DFT-PBEsol gives triclinic Hf2Ta7C6 in P1, triclinic a DOS within ~0.4 eV of E_F of 0.281 states/eV per atom.